First-principles data

r²SCAN gives monoclinic Ca<sub>6</sub>NiAg<sub>2</sub> [P2<sub>1</sub>/c] a field gradient Vzz (Ni) of 0.95 ×10²¹ V/m², a field gradient's asymmetry (Ni) of 0.44, a quadrupole coupling size (Ni) of 3.72 MHz, a highest NQR line (Ni) of 1.92 MHz, a field gradient Vzz (Ag) of 3.35 ×10²¹ V/m² and a field gradient's asymmetry (Ag) of 0.58.
r²SCAN gives Cs2Sn2Ge2O7 [P-3m1] a field gradient Vzz (Ge) of 6.54 ×10²¹ V/m², a field gradient's asymmetry (Ge) of 0.00, a quadrupole coupling size (Ge) of 31.0 MHz and a highest NQR line (Ge) of 5.16 MHz.